DFT results

* amorphous In-Ga-Zn-O (In:Ga:Zn = 1:2:1), O atom (neighbours Ga at 1.86 Å (which has 5 O), Zn at 1.95 Å (4 O), In at 2.08 Å (5 O); 3.62 Å from the defect) at an O vacancy holding one H (charge -1; as H on metal; the missing O was bonded to 1 In, 2 Ga and 1 Zn; nearest metals Zn at 1.8 Å, In at 2.2 Å, Ga at 2.4 Å, Ga at 3.1 Å and Zn at 3.4 Å): LAK on r2SCAN geometries (remark: such values missed their lab check; a learned potential made the glass; it may ionize in a larger cell; metals trap two of the electrons, and in HSE06 such forms are almost never as stable as charge +1) C_Q (e²qQ/h) of ¹⁷O 3.86 MHz, quadrupole asymmetry parameter η 0.24
* bare (110)-oriented molybdenum surface, surface Mo atom (bonded to 10 Mo, and to N of the adsorbate; 0.1 Å above the adsorbate-free surface's top heavy atom) beside reacted N2O (split into N2 (on Mo) and O (on Mo)), 0.89 nm⁻² coverage: r2SCAN ΔSCF on r2SCAN+rVV10 geometries (remark: other products may be lower) BE(Mo 3d5/2) relative to the Fermi edge with single-line experimental calibration 227.92 eV, Mo 3d5/2 CLS relative to the substrate component 0.02 eV, initial-state component of the Mo 3d5/2 binding energy shift with respect to the substrate line 0.14 eV, final-state (screening) contribution to the Mo 3d5/2 binding energy shift from the substrate line -0.12 eV
* diamond cubic Si in Fd-3m, Ta on Si's site, charge 0, spin 1/2, about D2d symmetry, nucleus: Si with 4 Si at 2.36 Å, 8.04 Å from the atom with the most spin, mean of 8 alike: PBEsol on HSE06 geometries (remark: the isotropic part lacks core polarization) isotropic hyperfine constant a(²⁹Si) -2.20 MHz, anisotropic ²⁹Si hyperfine constant b (A∥ = a + 2b) -0.11 MHz
* the aqueous cleavage of the Ge-Si bond of Ge(SiH3)(OH)2-SiH3 (a cluster model of SiGe) by HF with acetic acid, 3 further explicit waters, etchant at 1 mol/L, its parts already together, associative path: PBE0-D3(BJ)/SMD//B3LYP-D4 (remark: this method missed its lab check; the change with temperature is unreliable; ωB97M-V's barriers for Ge and SiGe are far above those from measured etch rates) decadic logarithm of the Eyring–Polanyi rate per bond in s⁻¹ at 80 °C with the pre-formed etchant complex at 1 mol dm⁻³ -9.3
* pristine NiAl(110), C atom (bonded to 3 H and Zn; one of 2 alike) of intact adsorbed ZnMe2, 1.08 nm⁻² coverage: r2SCAN+rVV10 (remark: at best metastable, as a reacted form is lower) shortest C–H bond length 1.09 Å, maximum C–H bond length 1.10 Å, C-Zn bond distance 1.98 Å, height h above the top non-H atom of the adsorbate-free slab 3.0 Å
* gaseous TiF(NMe2)⁻, doublet, anion of: (dimethylamido)fluorotitanium: PBE0-D3(BJ)//ωB97X-D3(BJ) electronic energy of the quartet relative to the doublet 0.17 eV
* the Σ7 (111) twist grain boundary in fcc Ag: r²SCAN (remark: not checked against measurements) work of separation relative to the crystal's relaxed free surfaces 1.63 J/m^2, perfect-crystal cleavage energy for the planes of the boundary 1.84 J/m^2
* [Ce(OH)(H$_2$O)$_8$]²⁺ = [Ce(OH)$_2$(H$_2$O)$_5$]⁺ + 2 H$_2$O + H⁺ (aqueous): PBE0-D3(BJ)/SMD//B3LYP-D4 with 12 explicit outer waters (remark: the same calculation in ωB97M-V/SMD missed its lab check; the method's mean absolute error on like measurements is 2.2 log units) pKa value at 25 °C 4.4
* gas-phase dissociative electron attachment e⁻ + Hf(OEt) → Hf + OEt⁻: ωB97M-V//ωB97X-D3(BJ) (remark: not checked against measurements; an atom's spin-orbit lowering may be too small) thermochemical threshold E$_{th}$(0 K) 3.58 eV
* the aqueous cleavage of the Si-Si bond of Si(SiH3)F2-SiH3 (a cluster model of silicon) by HF2⁻, 3 further explicit waters, etchant at 1 mol/L, associative path: DLPNO-CCSD(T)/CBS//B3LYP-D4 plus ωB97M-V/SMD solvation (remark: this method missed its lab check; in ωB97M-V/SMD it lies below a neighboring minimum, so is no barrier from that side) ΔG$_{TS4}$ relative to the sum of the isolated reactants (transfer of 2 H, T = 25 °C) 33.7 kJ/mol
* AsH$_3$ on clean Pt(111), not dissociated, surface concentration 0.94E14 cm-2: r2SCAN+rVV10 (remark: at best metastable, as a reacted form is lower in r2SCAN+rVV10) shortest interfacial As-Pt bond, adsorbate As to substrate Pt 2.33 Å, largest Δr(As–H) upon adsorption -0.016 Å
* gaseous AlF3, name: aluminium trifluoride: B2GP-PLYP-D3(BJ)//ωB97X-D3(BJ) ionisation energy (vertical) 15.02 eV, IE_ad 14.39 eV